formula, symmetry, functional, remark, result, expt.
Bi2FeGaO6, P1, HSE06, without scattering by spins, "HSE06 lattice thermal conductivity in the a direction at room temperature from the phonon BTE 2.47 W/(m K); bb component of the lattice thermal conductivity tensor at room temperature (BTE with HSE06 force constants) 2.29 W/(m K); phonon thermal conductivity along c at room temperature from Boltzmann transport calculations with the HSE06 hybrid functional 2.25 W/(m K); average lattice thermal conductivity without isotope scattering at room temperature from the Boltzmann transport equation using HSE06 2.51 W/(m K); κ_L along the highest-κ_L direction (BTE, HSE06, 300 K) 3.47 W/(m K)", -
Ra2PrInSe5, Cmc21, "HSE06 with spin-orbit coupling where it matters, averaged at 300 K", without spin-orbit coupling, direction-averaged hole mass from HSE06 0.84 mₑ, -
Li2SiO3, Cmc21, r2SCAN, -, ρ 2.55 g/cm³; energy relative to competing phases -42 meV atom⁻¹; cohesive energy (E_coh) 5.46 eV per atom, density = 2.52 g/cm³ (298 K)
ZrGeSi, Cmcm, r2SCAN, -, V/N 18 A^3/atom, -